- CuPt-ordered In0.5Al0.5P: r2SCAN+rVV10 m*_DOS,e 0.83 m0, minimum directional electron effective mass 0.29 m0, effective electron mass mn* in the direction of largest mass 0.39 m0, splitting between the lowest and next conduction bands at the conduction band minimum 0.60 eV, hole density-of-states effective mass 1.19 m0, smallest principal effective mass of holes 0.34 m0
- tetragonal InSe2Tl: r2SCAN+rVV10 m*_DOS,e 0.43 m0, minimum directional electron effective mass 0.41 m0, effective electron mass mn* in the direction of largest mass 0.45 m0, splitting between the lowest and next conduction bands at the conduction band minimum 1.70 eV, hole density-of-states effective mass 0.59 m0, smallest principal effective mass of holes 0.36 m0
- CsMnP (P4/nmm): r2SCAN+rVV10 m*_DOS,e 0.71 m0, minimum directional electron effective mass 0.55 m0, effective electron mass mn* in the direction of largest mass 1.09 m0, splitting between the lowest and next conduction bands at the conduction band minimum 0.05 eV, hole density-of-states effective mass 2.89 m0, smallest principal effective mass of holes 0.58 m0
- TlYTe2 (R-3m): r2SCAN+rVV10 m*_DOS,e 2.99 m0, minimum directional electron effective mass 0.42 m0, effective electron mass mn* in the direction of largest mass 5.34 m0, splitting between the lowest and next conduction bands at the conduction band minimum 0.62 eV, hole density-of-states effective mass 0.22 m0, smallest principal effective mass of holes 0.16 m0
- α-INZr: r2SCAN+rVV10 m*_DOS,e 1.25 m0, minimum directional electron effective mass 0.31 m0, splitting between the lowest and next conduction bands at the conduction band minimum 1.78 eV, hole density-of-states effective mass 0.71 m0, smallest principal effective mass of holes 0.19 m0, hole effective mass in the heaviest direction 1.72 m0
- tetragonal spinel GeO4Zn2: r²SCAN m*_DOS,e 0.27 m0, minimum directional electron effective mass 0.27 m0, effective electron mass mn* in the direction of largest mass 0.28 m0, splitting between the lowest and next conduction bands at the conduction band minimum 2.98 eV, hole density-of-states effective mass 6.99 m0, smallest principal effective mass of holes 1.48 m0
- As3LiSi2 (Cc): r2SCAN+D4 m*_DOS,e 0.71 m0, minimum interband spacing to the next-higher band over near-edge electron states 0.63 eV, minimum directional electron effective mass 0.15 m0, effective electron mass mn* in the direction of largest mass 1.04 m0, splitting between the lowest and next conduction bands at the conduction band minimum 0.78 eV, hole density-of-states effective mass 0.68 m0
- Ag2Se4W (I-42m): r²SCAN m*_DOS,e 2.11 m0, minimum directional electron effective mass 0.86 m0, effective electron mass mn* in the direction of largest mass 2.59 m0, splitting between the lowest and next conduction bands at the conduction band minimum 0.09 eV, r²SCAN hole DOS mass mdh 3.29 m0, smallest principal effective mass of holes 0.78 m0